| Crystal | Symmetry | Functional | Remark | Computed band gap [eV] |
|---|---|---|---|---|
| BaCdI4 (barium cadmium iodide) | C2/c | HSE06+D3 | - | 3.70 |
| corundum-type Mg4O9Ta2 | - | GW (G0W0@r2SCAN) | - | 6.94 |
| Sc4Rh7Ge6 (scandium rhodium germanide) | Im-3m | r²SCAN | - | 0.00 |
| DyNi2Sb2 (dysprosium nickel antimonide) | P4/nmm | r²SCAN | 4f levels left out | 0.00 |
| LiMgInF6 (lithium magnesium indium fluoride) | P312 | r²SCAN | - | 6.20 |
| Ag5Ga5S4Te6 | C222 | r2SCAN+rVV10 | - | 0.81 |
| Mg2Zr3Zn4 | I4/mmm | GGA-PBE | - | 0.00 |
| AsSe2Tl | P1 | HSE | - | 1.86 |